Calculated properties

| Crystal | Space group | Method | Aggregate shear-wave velocity VS [km s⁻¹] | Elastic-constant Debye temperature TD [K] |
|---|---|---|---|---|
| tetragonal Na₂HI | P4/mmm, #123 | PBEsol | 1.967 | 216.7 |